Calculated properties

Task: estimate the PBE result for Ni₃Ga₄ (space group C2/m).
Answer: mean distance from the Ga site to its 5 nearest neighbours 2.482 Å